Computed values

Formula, Case, Functional, Remark, Result
freestanding GaN thin film with (0001) orientation and 7 cation layers derived from the wurtzite structure (P63mc), "2×2 cell, with 3 × (OH⁻ added on the positive face and H⁺ added on the negative face), doped with 1 Sc for Ga per 35 Å² cell, dopants in the outermost cation layer at the polarization's negative face", r2SCAN+rVV10, not checked against measurements, mean effective coordination number of Sc 3.9; mean bond length of Sc 2.034 Å; mean Bader charge of Sc 1.89 e; mean change in the bond vectors far from the dopants 0.00 Å
free-standing (101) slab of tetragonal (P42/nmc) Hf0.5Zr0.5O2 with 6 cation layers, "indexed on a 3.6 × 3.6 × 5.2 Å cell, Hf and Zr in alternate planes, bare, doped with 2 Sc for Hf and 1 O vacancy per 45 Å² cell, dopants in the second cation layer", r2SCAN+rVV10, not checked against measurements; the doped film is only metastable, mean effective coordination number of Sc 6.7; mean bond length of Sc 2.194 Å; mean Bader charge of Sc 2.14 e; shortest distance from Sc to Sc 3.61 Å; shortest distance from Sc to O vacancy 4.11 Å; mean change in the bond vectors far from the dopants 0.01 Å